DFT results

hybrid DFT (HSE06) predicts that orthorhombic KNaC2 (010) (Pnma, no. 62) (10.9 Å thick film) has a mean distance to the nearest neighbour of 1.977 Å, a distance between the film's outermost nuclei of 8.828 Å and a shortest distance between two atoms of 1.254 Å. DFT (r2SCAN) gives tetragonal MgSc2Zn (110) (P4mm, no. 99) (6.6 Å thick film) a mean distance to the nearest neighbour of 2.863 Å, a distance between the film's outermost nuclei of 4.431 Å and a shortest distance between two atoms of 2.741 Å. r²SCAN+D3(BJ) gives a nanosheet of rhombohedral BiSbSe2Te (R3m, no. 160) (2 ML) a mean distance to the nearest neighbour of 2.898 Å, a height between the outermost atoms of 17.11 Å and a mean spacing of the layers of 9.913 Å. hybrid DFT (HSE06) gives tetragonal LiZnPO4 (100) (I-4, no. 82) (11.8 Å thick film) a mean distance to the nearest neighbour of 1.643 Å, a distance between the film's outermost nuclei of 11.28 Å and a shortest distance between two atoms of 1.487 Å.